Simulation summary

DFT-PBEsol predicts that the point defect Nb_W in WS3 (Pm-3m) (site fraction 1/8) has a calculated energy gap between occupied and unoccupied states of 0.000 eV.
DFT (LDA) predicts that the point defect Sn_As (site 3 of 6) in In5AlAs6 (Cm) (with 16.7% tin) has a calculated energy gap between occupied and unoccupied states of 0.000 eV.
DFT-HSE06 predicts that the point defect Sb_Se in Mg6S5Se (P3m1) (site fraction 1/4) has a calculated energy gap between occupied and unoccupied states of 0.000 eV.
DFT-PBEsol gives the point defect Sb_S in GeS (R3m) (biaxial ε∥ = -3% on (0001), 6.25% Sb) (remark: doubtful: it relaxed to a cell whose proportions differ from the given one's by over 8%) a calculated energy gap between occupied and unoccupied states of 0.000 eV.
PBE+D3(BJ) predicts that ordered In0.25Ga0.75Te0.5Se0.5 (P3m1) has a calculated energy gap between occupied and unoccupied states of 0.096 eV.
r²SCAN+D3(BJ)-ATM predicts that the point defect Te_Se^× (site 1 of 2) in a sheet of MoSeTe (36 atoms per supercell) has a calculated energy gap between occupied and unoccupied states of 0.165 eV.
DFT (LDA) predicts that a neutral Zn vacancy (site 3 of 4) in MgZn4Te5 (Cm) (30-atom cell) has a calculated energy gap between occupied and unoccupied states of 0.000 eV.
PBE+D3 gives N substituting for O in 2H-AgGaO2 (P63/mmc) (25% N) a calculated energy gap between occupied and unoccupied states of 0.000 eV.